Simulation summary

DFT-PBEsol run on Nb2Mo3 (I4/mmm, #139) finished: density of electronic states g(E) within roughly 0.2 eV on either side of the Fermi level = 0.531 states/eV per atom
SevenNet-l3i5 (machine-learned potential) run on Ba2ScBiO6 (P4/mmm, #123) finished: GH = 70.57 GPa, Hill Young's modulus EH = 174.7 GPa, elastic tensor component C11 = 226.1 GPa, elastic tensor component C12 = 56.21 GPa, elastic tensor component C13 = 57.43 GPa, elastic tensor component C33 = 204.8 GPa
DFT-PBEsol run on WSiC2 (P6_3mc, #186) finished: elastic tensor component C33 = 486.4 GPa, elastic tensor component C44 = 82.60 GPa
DFT-PBEsol run on In5N2Sb2As (C2, #5) (remark: doubtful) finished: density of electronic states g(E) within roughly 0.2 eV on either side of the Fermi level = 0.024 states/eV per atom